Computed values

At the r²SCAN+rVV10 level, Pa3LiRb4Te8 (R-3m, no. 166) shows a states at Fermi level with spin-orbit coupling of 0.57 per eV per atom.
According to DFT (r2SCAN), RuCrVTa (P4mm, no. 99) has a states at Fermi level with spin-orbit coupling of 0.32 per eV per atom and a cohesive energy with spin-orbit coupling of 5.67 eV/atom.
According to DFT (r2SCAN), Ni2Pt5Zn (Pbam) has a states at Fermi level with spin-orbit coupling of 0.78 per eV per atom and a cohesive energy with spin-orbit coupling of 4.75 eV/atom.
According to DFT (r2SCAN), Y5HfIr6 (Cmmm) has a states at Fermi level with spin-orbit coupling of 0.36 per eV per atom and a cohesive energy with spin-orbit coupling of 6.26 eV/atom.
According to DFT (r2SCAN), Sn2Cu5S7 (Cc, no. 9) has a states at Fermi level with spin-orbit coupling of 0.38 per eV per atom.
According to DFT (r2SCAN), Al4InPt3Sr2 (P-4m2, no. 115) has a states at Fermi level with spin-orbit coupling of 0.48 per eV per atom.
According to DFT (r2SCAN), AuNb (P4/mmm, no. 123) has a states at Fermi level with spin-orbit coupling of 0.75 per eV per atom.
According to DFT (r2SCAN), Pt6RuNi (C2/m, no. 12) has a states at Fermi level with spin-orbit coupling of 1.13 per eV per atom and a cohesive energy with spin-orbit coupling of 5.21 eV/atom.